- carbon [Fd-3m], substitutional tin impurity (Sn_C), zero net charge: PBEsol (remark: from a small supercell, whose images affect the defect strongly) distance from Sn to C (the 4 nearest C) 1.87 Å, stretching force constant between Sn and C (the 4 nearest C) 32.6 eV/Å²
- 4H-silicon carbide, tin substitutional on silicon (Sn_Si), 4H phase, neutral defect on the Si h site: HSE06 (remark: from a small supercell, whose images affect the defect strongly) distance from Sn to C (the 3 nearest C) 2.07 Å, stretching force constant between Sn and C (the 3 nearest C) 13.5 eV/Å², distance from Sn to C (the 4th nearest C) 2.08 Å, stretching force constant between Sn and C (the 4th nearest C) 12.5 eV/Å²